Computed values

[DFT-PBEsol] lone rhodium adatom at an A step on Rh(111) whose edge has nickel in every second site (remark: the added element's arrangement is assumed): nearest-neighbor Rh distance at the step foot = 2.48 Å, net Bader charge at the bottom of the step = -0.03 e, size of the Hirshfeld local spin moment at the step foot = 0.00 μB